1. calcite-type iron carbonate, ε_biax = -1% in the (11-20) plane: DFT-r2SCAN net spin moment 0.8 μB per atom
2. Fe2Co3PtNi6 in Pm, monoclinic, ε_biax = -2% in the (010) plane: optB88-vdW net spin moment 1.2 μB per atom
3. HfNi2 in Fd-3m, cubic, keeping the HfW2 lattice: DFT-PBE net spin moment 0.0 μB per atom
4. CoPtCu in P3m1, trigonal, ε_biax = +1.5% in the (0001) plane: DFT-PBEsol net spin moment 0.7 μB per atom
5. Zr2MnSi4 in Cmcm, orthorhombic: DFT-PBE net spin moment 0.3 μB per atom
6. MnMoS3 in P21/m, monoclinic: DFT-PBEsol (remark: not the ground state) net spin moment 0.4 μB per atom
7. rutile MoO2 in P42/mnm: DFT-HSE06 net spin moment 0.7 μB per atom
8. VMn4CdO8 in C2, monoclinic: DFT-r2SCAN net spin moment 0.0 μB per atom
9. MnCo4Ni3 in P-4m2, +2% uniaxial strain along [001]: DFT-PBE net spin moment 1.5 μB per atom
10. V3Tl2O8 in P4bm: DFT-r2SCAN net spin moment 0.1 μB per atom
11. CrFeNb2O8 in Imm2, orthorhombic: DFT-r2SCAN net spin moment 0.2 μB per atom
12. NaFeCrF6 in P1: PBE+U net spin moment 0.5 μB per atom
13. CuCoPtNi in Pmmm, +1.5% biaxial strain in the (100) plane: DFT (LDA) net spin moment 0.6 μB per atom
14. Pt2CoNi in I-4m2, tetragonal: DFT-PBEsol net spin moment 0.8 μB per atom
15. Mn2Fe2PtNi5 in P4mm, tetragonal, under uniaxial strain of +0.5% in the [001] direction: RPBE net spin moment 1.6 μB per atom
16. tetragonal perovskite SRO in I4/mcm, tetragonal, (001) plane strained biaxially by +2.25%, remaining dimensions unchanged: DFT-PBEsol net spin moment 0.3 μB per atom [experiment: unstrained SrRuO3 (orthorhombic perovskite, Pnma): saturation moment per atom 0.28 μB]